Computed values

| compound | symmetry | theory | result |
|---|---|---|---|
| tetragonal Ir₂MnNb | P4/mmm | r2SCAN meta-GGA | number of 4d electrons per niobium atom in filled states 4.2; E_F-referenced center of mass of the occupied Nb 4d partial DOS -3.69 eV; number of 3d electrons per manganese atom in filled states 5.6; E_F-referenced center of mass of the occupied Mn 3d partial DOS -2.83 eV; number of 5d electrons per iridium atom in filled states 8.0; E_F-referenced center of mass of the occupied Ir 5d partial DOS -3.53 eV |
| LaCoIr | C2/m | r2SCAN meta-GGA | number of 5d electrons per lanthanum atom in filled states 2.4; E_F-referenced center of mass of the occupied La 5d partial DOS -2.87 eV; number of 4f electrons per lanthanum atom in filled states 0.3; E_F-referenced center of mass of the occupied La 4f partial DOS -2.00 eV; number of 3d electrons per cobalt atom in filled states 7.7; E_F-referenced center of mass of the occupied Co 3d partial DOS -2.26 eV |